Computed values

crystal, system, theory, remark, result
α-cristobalite SiO2(101) surface with 4.9 single silanol groups per nm², "surface O atom (bonded to H and Si, and to Hf of the adsorbate; level with the adsorbate-free surface's top heavy atom) beside the adsorbed product of the step O-Hf(NEtMe)3* + H2S → O-Hf(NEtMe)2(SH)* + HNEtMe (earlier: Hf(NEtMe)4 binds at O-H and loses NEtMe as HNEtMe), coverage 0.61 × 10¹⁴ cm⁻²", r²SCAN on r²SCAN+rVV10 geometries, the product may have lower forms, "Bader charge of O (ground state) -1.48 e; Bader charge of O (with the core hole, counting its charge) -0.92 e"
"aminated monoclinic HfO2(001) slab with 3.8 NH2 and 3.8 OH per nm², both in bridge sites", "surface O atom (bonded to 2 Hf, and to Hf of the adsorbate; accepting an H bond from O; 0.3 Å below the adsorbate-free surface's top heavy atom) beside intact adsorbed Hf(NMe2)4, coverage 0.95 × 10¹⁴ cm⁻²", r²SCAN on r²SCAN+rVV10 geometries, "the surface is metastable, as it has a lower form; at best metastable, as a reacted form is lower", "Bader charge of O (ground state) -1.33 e; Bader charge of O (with the core hole, counting its charge) -0.81 e"
hydroxylated (0001) surface of α-Al2O3 with a bridging OH density of 15.3 nm⁻², "surface O atom (bonded to 2 Al, and to Sb of the adsorbate; accepting an H bond from O; level with the adsorbate-free surface's top heavy atom) beside the adsorbed product of the step O-H* + SbCl3 → O-SbCl2* + HCl, coverage 0.73 × 10¹⁴ cm⁻²", r²SCAN on r²SCAN+rVV10 geometries, "the product may have lower forms; less sure, as electrons probably drifted into a level that the hole pulls down", "Bader charge of O (with the core hole, counting its charge) -0.86 e"
bare hexagonal La2O3(0001), "O atom (bonded to C; O-C 1.15 Å) of intact adsorbed Mo(CO)6, coverage 0.83 per nm²", r²SCAN on r²SCAN+rVV10 geometries, "a bond of the surface opens; a little less sure, as it converged slowly", "Bader charge of O (with the core hole, counting its charge) -0.69 e; adsorbate's gain of Bader electrons with the core hole (which overstates the charge transfer) 0.17"